| formula | space group | system | method | remark | result |
|---|---|---|---|---|---|
| the reaction Hf(NH2)Br4* → HfBr4* + NH2* on Hf/N-terminated HfN(100) | - | - | harmonic transition-state theory on optB88-vdW//rev-vdW-DF2 | the same calculation in rev-vdW-DF2 missed its lab check on barriers | log10 of the forward rate coefficient in s⁻¹ at 200 °C 1.6; log10 of the forward rate coefficient in s⁻¹ at 300 °C 3.5; log10 of the forward rate coefficient in s⁻¹ at 400 °C 4.9; log10 of the reverse reaction rate per site in s⁻¹ at unit coverages and 300 °C 4.7 |
| short-circuited W(110)/HfO2(001)/W(110) capacitor with a polar Pca2_1 film | - | 8 cation layers thick, bcc W strained to match the film, single domain with abrupt interfaces, polarization relative to cubic fluorite | TASK on r2SCAN+rVV10 geometries | not checked against measurements | through-thickness electric field in the film (positive along P, negative against it) 2.9 MV/cm |
| GeH2(OH)-GeH3 + F⁻ + NH4⁺ in water, Ge-Ge bond cleavage (cluster model of germanium) | - | with 3 extra water molecules treated explicitly, 1 mol L⁻¹ preassembled etchant, via an associative pathway | ωB97M-V/SMD//B3LYP-D4 | this method missed its lab check; no saddle was found, so a constrained structure stands in for it | electronic energy of the first transition state (Ge-F bond formation) relative to the separated reactants -6.6 kJ mol⁻¹ |
| zinc-blende InP | F-43m | Mg on In's site next to P on In's site, charge 0, C1 symmetry, local vibrational mode: the 6th highest of 12 found about its light atoms, mostly of atoms other than the defect's P and Mg, in a phonon gap | DFT-r2SCAN | its lab check passed, but had no case like this; further local modes may be missing | Δω_harm (²⁴Mg → ²⁶Mg at the defect Mg) -0.4 cm-1 |
| AlN (wurtzite), Mg content 16.7% and Zr content 16.7% of cation sites | - | film orientation (0001), biaxial strain +2%, one Al32Mg8Zr8N48 SQS, switching path: uniform, via layered hexagonal | DFT-PBEsol | the same calculation in r2SCAN+rVV10 missed its lab check; real films switch at far lower fields | ideal coercive field from the steepest point of the switching energy profile, forward 12.9 MV/cm; intrinsic switching field from the maximum slope of the energy path, backward 12.3 MV/cm |
| a-GaZnO (Ga:Zn = 5:1) | - | Ga atom (bonded to 4 O at 1.80 to 1.97 Å), defect-free quenched configuration #7 | r2SCAN with semicore states | such values missed their lab check; a learned potential made the glass | ⁷¹Ga quadrupolar coupling constant C_Q 25.2 MHz |
| monoclinic ZrO2 | No. 14 | N-Mg pair (NO–MgZr), charge +3, on the O site with 3 Zr at 2.05 to 2.16 Å, atom: Mg with 6 O at 1.96 to 2.24 Å, part of the defect | DFT-r2SCAN | - | net Bader charge on Mg in the ground state 1.68 e |
| H-terminated Si(100)-(2×1) (one H per dimer atom) | - | band of the antisymmetric stretch of H bonded to Ru and Si (one mode per cell) at the reacting site after the step Si-H* + Ru(EtCp)(dmpd) → Si-Ru(EtCp)* + Hdmpd (dmpd = 2,4-dimethylpentadienyl), cell covering 1.2 square nanometres | r2SCAN+rVV10 | the product may have lower forms | harmonic frequency 1080 cm-1; harmonic wavenumber ν̃ of the deuterated analogue (D instead of H) 778 cm-1 |
| monoclinic HfO2 | No. 14 | W-Ca pair (WHf–CaHf), charge -2, spin 1, about C1 symmetry, nucleus: Hf with 7 O at 2.06 to 2.25 Å, 3.41 Å from the atom with the most spin | PBEsol on HSE06 geometries | - | atomic spin population (Voronoi partitioning) 0.009 electrons |
| substitutional V on the Ta site in amorphous Ru37Ta37N26 | - | sample mean, one value per site | PBEsol on r2SCAN geometries | not checked against measurements; a learned potential made the glass; only 2 sites gave a value | E_sub (vs. bulk V and bulk Ta) 0.37 eV |
| amorphous multicomponent oxide with In, Ga and Zn cations in a mole ratio of 5:1:6 | - | O atom (bonded to 1 In, 1 Ga and 2 Zn; 2.96 Å from the defect) at interstitial H (charge +1; as a hydroxyl; nearest metals In at 2.4 Å, Zn at 2.5 Å, In at 2.6 Å, In at 2.7 Å and In at 3.0 Å) | DFT-r2SCAN | such values missed their lab check; a learned potential made the glass | ¹⁷O NMR quadrupolar coupling parameter C_Q -1.98 MHz; electric-field-gradient (EFG) asymmetry η 0.30 |
| amorphous multicomponent oxide with In, Ga and Zn cations in a mole ratio of 2:3:1 | - | O atom (bonded to 1 In and 2 Ga; 2.79 Å from the defect) at interstitial H (charge +1; as a hydroxyl; nearest metals Ga at 2.5 Å, In at 2.6 Å, In at 2.8 Å, In at 2.8 Å and In at 3.1 Å) | LAK on r2SCAN geometries | such values missed their lab check; a learned potential made the glass | ¹⁷O NMR quadrupolar coupling parameter C_Q 4.66 MHz |
| *CH3C(CH2)O → *CH2C(CH2)O + *H over Pt(111) | - | - | rev-vdW-DF2 | this method missed its lab check | forward activation barrier from the adsorbed reactant 0.73 eV |
| the aqueous conversion of [In(CN)(H2O)5]²⁺ (octahedral, singlet, ligand bound by 1 C) to [In(CN)(H2O)6]²⁺ (pentagonal bipyramidal, singlet, ligand bound by 1 C) | - | balanced by liquid water; ligand, in any protonation state: cyanide | r2SCAN-D4/SMD//B3LYP-D4 with no outer waters | not checked against measurements | standard Gibbs energy change at 25 °C 14.4 kJ mol⁻¹ |
| monoclinic (P21/c) Hf0.5Zr0.5O2 where Gd and Si occupy 12.5% and 6.25% of the cation sites and compensating vacancies occupy 3.12% of the O sites | - | σ = 0, single SQS configuration, Hf13Zr13Gd4Si2O62 | DFT (LDA) | - | tr(ε^S)/3 (static, relative) 17.6; minimum principal value of the static relative permittivity tensor at fixed strain 15.2; intermediate principal clamped static permittivity ε^S 18.3; ε_max^S (static, largest principal value) 19.3 |
| clean TiN(100) surface | - | surface N atom (bonded to 5 Ti, and to Ti of the adsorbate; level with the adsorbate-free surface's top heavy atom) beside the adsorbed product of the step TiCl3* → TiCl2* + Cl* (earlier: TiCl4 dissociates at its bond to Cl), surface coverage 0.86 nm⁻² | r2SCAN ΔSCF on r2SCAN+rVV10 geometries | its lab check passed, but had no case like this; the product may have lower forms | E_B(N 1s) (E_F = 0, calibrated to one experimental line) 397.39 eV; N 1s BE shift from the substrate signal 0.17 eV; N 1s XPS shift due to initial-state effects, measured from the substrate's own peak 0.06 eV; N 1s final-state shift vs. the substrate line 0.11 eV |
| alpha-quartz SiO2 | P3221 | Al on Si's site next to C on Si's site, net spin 2 μB at charge +1 and 1 μB at charge 0 | DFT-HSE06 | such energies were too low in their lab check | E_em for electron capture at q = +1 (vertical, if radiative) 6.02 eV; E_abs for hole photoemission to the valence band from q = +1 (vertical) 1.81 eV |
| amorphous multicomponent oxide with In, Ga and Zn cations in a mole ratio of 3:2:1 | - | O atom (bonded to 3 In and 1 Zn at 2.11 to 2.37 Å), defect-free quenched configuration #4 | r2SCAN with semicore states | such values missed their lab check; a learned potential made the glass | ¹⁷O NMR quadrupolar coupling parameter C_Q 5.32 MHz |
| AlN | - | Y-Sc pair (YAl–ScAl), charge -1, spin 1/2, about C1 symmetry, nucleus: Al with 4 N at 1.85 to 1.90 Å, 5.4 Å from the atom with the most spin | DFT-HSE06 | - | ²⁷Al nuclear quadrupole coupling constant (NQCC) -2.77 MHz; EFG asymmetry (V_xx − V_yy)/V_zz 0.28; atomic spin population (Voronoi partitioning) 0.004 electrons; net s-electron spin within the atom's projector augmented-wave sphere 0.002 electrons; p contribution to the site's PAW-sphere spin magnetisation 0.001 electrons |
| substitutional Pd on the Mo site in amorphous MoN | - | sample mean, one value per site | DFT-r2SCAN | not checked against measurements; a learned potential made the glass; only 1 site gave a value; sites were chosen for an easy hop of the host's atom | defect-pair binding energy with a neighbouring V_Mo (positive: attractive, negative: repulsive) 0.50 eV; Q − Q_self for the vacancy hop, with Mo as the self-diffusing atom (barrier difference less binding) -1.18 eV |
| amorphous InGaZnO4 with 6.9 OH/nm² | - | band of the Al-O stretch of O bonded to Al, C and Ga (mixed with the skeletal bend at O bonded to Al, C and Ga; one mode per cell) at the reacting site after the step O-AlMe(OiPr)* + H2O → O-Al(OH)(OiPr)* + CH4 (earlier: AlMe2(OiPr) monomer binds at O-H and loses Me as CH4), cell covering 1.2 square nanometres | r2SCAN+rVV10 | such values missed their lab check in r2SCAN+rVV10; one small patch, and a learned potential made the glass; the product may have lower forms | harmonic frequency 665 cm-1; harmonic wavenumber ν̃ of the deuterated analogue (D instead of H) 616 cm-1 |
| wurtzite BeO | No. 186 | S diffusing interstitially, path: the lowest for long-range travel, charge -2 | DFT-r2SCAN | not checked against measurements | E_m 3.64 eV; activation volume for migration (positive when the barrier increases with pressure) 2.8 Å³; ∂E_m/∂ε_biax in the (001) plane, tensile strain positive -251 meV/%; min. dE_m/dε over orientations (uniaxial stress ∥ [100], tensile ε > 0) -239 meV/%; highest change in migration barrier per unit tensile strain over all orientations, uniaxial stress along [100] 75 meV/% |
| Ag(100) + 24.1 O/nm² (adsorbed on the bare surface) | - | reaction O(g) → O(surface), simulation cell with a 1.33 nm² cross-section parallel to the surface | RPBE//r2SCAN+rVV10 | r2SCAN+rVV10 missed its lab check; a rebuilt layer, which a real surface needn't reach; the slab may be too thin | mean differential reaction energy over the range from zero to this coverage -2.93 eV |
| HCN on Ir(111) with 3.9 preadsorbed N atoms per nm² | - | 1.03 nm² of surface per periodic cell | rev-vdW-DF2 | - | sum of net atomic Bader charges over the adsorbate -0.01 e; change in surface work function after adsorption -1.22 eV; highest harmonic vibrational frequency of the adsorbate 3368 cm-1 |
| substitutional Ge on the Ta site in amorphous TaB2 | - | sample mean, one value per site | RPBE on r2SCAN geometries | not checked against measurements; a learned potential made the glass; only 2 sites gave a value; sites were chosen for an easy hop of the host's atom | defect-pair binding energy with a neighbouring V_Ta (positive: attractive, negative: repulsive) 0.39 eV |
| β-Si3N4 | P63/m | Rh on Si's site, charge -1, spin 1, about C1 symmetry, nucleus: Si with 4 N at 1.68 to 1.77 Å, 2.85 Å from the atom with the most spin | DD-PBE0 on HSE06 geometries | the isotropic part lacks core polarization | Si-29 contact hyperfine constant 4.44 MHz; silicon-29 dipolar hyperfine coupling constant (A∥ − A_iso)/2 -0.73 MHz |
| In DB (neighbors: 2 P, 1 O) near the HfO2/InP(001) interface (In-terminated InP) | - | 0.9 Å into the InP from interface 2, the lower cation-terminated (001) face of InP against HfO2, total charge +1, reaction: In-H → bare In + H in a nearby bond | DFT-r2SCAN | one path at one site in one model; more than one step, with one saddle converged; not checked against measurements | energy of the transition state relative to the neutral passivated site alone and a hole at the valence-band edge of InP 0.35 eV |
| bixbyite In2O3 | - | vacancy-Ti pair (VIn–TiIn), In sites with 6 O ligands, mean bond length 2.18 Å, and 6 O ligands, mean bond length 2.19 Å, net spin moment 1 μB when the charge is +1 and 0 μB when it is 0 | DFT-HSE06 | one charge is never the lowest (negative U); such barriers missed their lab check, and real ones can be far lower | classical barrier for electron capture at charge state +1 (configuration-coordinate diagram) 0.09 eV; Marcus barrier height for electron trapping at the defect with charge +1 0.08 eV |
| HfZrO4 | P-1 | Ba on Hf's site, an ordered alloy, with the pure elements as reservoirs | r2SCAN with HSE06 band edges | not converged with the cell's size; not checked against measurements | defect formation energy at mid-gap 6.73 eV; energetically most favorable charge state, Fermi level halfway between VBM and CBM -2 e |
| HF-mediated Si–O bond scission in the SiO2 model cluster Si(OH)2F-OSiH3 in water | - | 6 additional explicit H₂O, etchant at 1 mol L⁻¹, associative reaction path | LC-ωPBE-D3(BJ)/SMD//B3LYP-D4 | this method missed its lab check | free energy of the product complex with respect to the isolated reactants at 25 °C 25.4 kJ mol⁻¹ |
| β-ZrF4(100) slab | - | ligand transfer F* + SiBr4 → Br* + SiFBr3, which hands Br to a top Zr atom (originally bonded to 6 F), simulation cell with a 1.54 nm² cross-section parallel to the surface | transition-state theory on r2SCAN+rVV10 | this method missed its lab check on barriers | log10 of the gas-surface reaction rate per open site in s⁻¹ at 1 Torr and 150 °C, gas phase as the initial state -3.6; log10 of the gas-surface reaction rate per open site in s⁻¹ at 1 Torr and 250 °C, gas phase as the initial state -3.0; log10 of the gas-surface reaction rate per open site in s⁻¹ at 1 Torr and 350 °C, gas phase as the initial state -2.5; log10 of the rate coefficient in s⁻¹ for crossing the activation barrier from the adsorbed state, 150 °C 2.7; log10 of the rate coefficient in s⁻¹ for crossing the activation barrier from the adsorbed state, 250 °C 4.4; log10 of the rate coefficient in s⁻¹ for crossing the activation barrier from the adsorbed state, 350 °C 5.6 |
| SiO2 on 4H-SiC(11-20) | - | O atom (bonded to 2 Si at 1.63 Å with an angle of 131°; 2.2 Å from the defect's centre; 0.8 Å into the 4H-SiC from the interface) at a Si vacancy (charge -1; spin moment 1 μB; 2.2 Å into the 4H-SiC from the interface) in a stack | HSE06 ΔSCF | atoms' shifts narrowly missed their lab check; one small model of the interface; the mean of any spin-split line; includes a wider rearrangement of the stack; atoms move off their sites | O 1s core-level shift (CLS) referenced to the same atom in the defect-free cell -0.76 eV |